DFT results

r²SCANh predicts that Ba2HgMoO6 in I4/m, tetragonal has an electronic dielectric constant of 5.14, a lowest optical phonon frequency ω_opt(Γ) of 46 cm-1 and a highest zone-centre vibrational frequency including the LO shift of 798 cm-1.
r²SCANh gives LiSi2As3 in Cmc2_1, orthorhombic an electronic dielectric constant of 9.31, a lowest optical phonon frequency ω_opt(Γ) of 64 cm-1 and a highest zone-centre vibrational frequency including the LO shift of 442 cm-1.